Within r2SCAN, Ca2LaIn in P4/mmm is found to have an elastic shear modulus of 23.8 GPa, a modulus of elasticity of 57.0 GPa, a Poisson ratio (ν) of 0.20, a mass density of 4.17 g cm⁻³, a bulk modulus (K) of 31.3 GPa and a universal elastic anisotropy (AU) of 0.66.
Cs2AlHF4 in P4/mmm was studied in r2SCAN, where its formation energy from the elements equals -2.8 eV atom⁻¹.
Mg2Pt3Al in P-3m1 was studied in r2SCAN, where its N_5d(EF) of Pt in states/(eV·Pt atom) equals 0.34 and its N_3p(EF) of Al in states/(eV·Al atom) equals 0.39.
GaCrAsO6 in P42nm was studied in r2SCAN+U shifted to the HSE06 gap, where its n(E ⊥ c) at 589 nm equals 2.67 and its RI at 589 nm (along c) equals 2.94.